Calculated properties

r2SCAN meta-GGA run on Ba₈O₉ (P4/mbm) finished: computed band gap = 2.46 eV